First-principles data

## La2RhPtZn4 (Amm2), neutral vacant La site (Va_La) (17-fold site), periodic cell with 32 atoms
hybrid DFT (HSE06) results
electronic density of states near the Fermi level (within about 0.4 eV): 0.417 states/eV per atom

## BaRu2AsP (I4mm), neutral vacant As site (Va_As), periodic cell with 25 atoms
DFT (r2SCAN) results
electronic density of states near the Fermi level (within about 0.4 eV): 0.587 states/eV per atom

## LaPd2Al2 (P4/nmm), Ag incorporated on the Pd sublattice (Ag_Pd) (4-fold site), sublattice concentration 1/16
mBEEF results
electronic density of states near the Fermi level (within about 0.4 eV): 0.692 states/eV per atom

## Mo4Cr3 (P6/mmm)
TM results
electronic density of states near the Fermi level (within about 0.4 eV): 0.962 states/eV per atom